First-principles data

When BaLaMnSnO6 [Cm] is calculated with r2SCAN+U, the valence-band effective DOS at 300 K is 1.9e+19 cm^-3, the splitting between the top valence band and the next same-spin band is 1.24 eV and the splitting between the highest spin-up and highest spin-down valence states is 1.21 eV. When Ba2MgPd3As4 [P-4m2] is calculated with r²SCAN, the imaginary dielectric function ε2 (interband only) at 0.5 eV is 55, the imaginary dielectric function ε2 (interband only) at 0.75 eV is 38, the imaginary dielectric function ε2 (interband only) at 1 eV is 23, the imaginary dielectric function ε2 (interband only) at 1.25 eV is 15, the imaginary dielectric function ε2 (interband only) at 1.5 eV is 8.4 and the imaginary dielectric function ε2 (interband only) at 2 eV is 4.7. When VAu8Al2 [Cm] is calculated with r²SCAN, the max. atomic-sphere spin moment ms is 2.43 μ_B. We ran r²SCAN on Sc2Zr3In3 [Pmmm] and found that its formation energy per atom is -0.4 eV atom⁻¹.